DFT results

Cd3STeSe in Cm, monoclinic was studied in PBEsol+D3(BJ) (remark: doubtful: it includes the strain energy of another functional's geometry), where its formation energy referenced to the P3m1 phases of Cd3STe2 and Cd3SSe2 equals 3.068 meV atom⁻¹.